| Formula | System | Functional | Remark | ¹⁷O quadrupole coupling C_Q (eQV_zz/h) [MHz] |
|---|---|---|---|---|
| amorphous In-Ga mixed oxide with a molar In-to-Ga ratio of 2:1 | O atom (bonded to 1 In and 3 Ga; 3.69 Å from the defect) at an O vacancy (charge +2; the missing O was bonded to 1 In and 2 Ga; nearest metals Ga at 2.1 Å, In at 2.2 Å, Ga at 2.6 Å, Ga at 2.8 Å and In at 3.6 Å) | HSE06 on r2SCAN geometries | such values missed their lab check; a learned potential made the glass; includes a lasting rearrangement of the glass | 4.13 |
| a-InGaZnO (In:Ga:Zn = 2:3:1) | O atom (bonded to 1 In and 2 Ga; 3.95 Å from the defect) at interstitial H (charge -1; as H on metal; nearest metals In at 1.8 Å, Zn at 1.9 Å, Ga at 2.3 Å, In at 2.6 Å and In at 3.5 Å) | HSE06 on r2SCAN geometries | such values missed their lab check; a learned potential made the glass; usually not the lowest form at this charge; includes a lasting rearrangement of the glass | 3.48 |